DFT results

With transition-state theory on HSE06-D3(BJ)//r2SCAN+rVV10, we obtain for bis(cyclopentadienyl)dimethylhafnium adsorbed on amorphous SiO₂ surface with an OH density of 4.1 nm⁻² (1.45 nm² cell) (remark: not checked against measurements; one patch of a glass that a learned potential made; the slab has a lower form) a Arrhenius activation energy of molecular desorption (250 °C) of 1.23 eV, a log10 of the rate constant of molecular desorption in s⁻¹ (150 °C) of 3.4, a log10 of the rate constant of molecular desorption in s⁻¹ (250 °C) of 6.3, a log10 of the rate constant of molecular desorption in s⁻¹ (350 °C) of 8.2 and a log10 of the rate constant of molecular desorption in s⁻¹ (450 °C) of 9.5.